Mo thermal ALD process MoOCl₃/CH₃CH₂I/H₂ on Mo(110), doses: 10 Pa for 2 s then 100 Pa for 10 s then 100 Pa for 10 s, with 5 s purges
functional: a mean-field microkinetic model on optB88-vdW//rev-vdW-DF2 (worse than guessing on published processes)
remark: this model missed its lab check; saturation is unsure, as dense layers rebuild the surface; near this end, the outcome rests on a by-product's vapour pressure, which is very unsure; near this end, growth that counts as self-limited may still rise with the dose
minimum temperature of the ALD window, scanned from 50 to 400 °C: 400 °C

Ru(C₆H₆)(CHD)/O₂/NH₃ thermal ALD process for Ru on Ru(0001), doses: 10 Pa for 2 s then 100 Pa for 10 s then 100 Pa for 10 s, with 5 s purges, chd: 1,3-cyclohexadiene
functional: a mean-field microkinetic model on optB88-vdW//rev-vdW-DF2 (worse than guessing on published processes)
remark: this model missed its lab check; depends on steps whose barriers are unknown; the model has no sink for the precursor's carbon, so any that stays limits growth
minimum temperature of the ALD window, scanned from 50 to 400 °C: 325 °C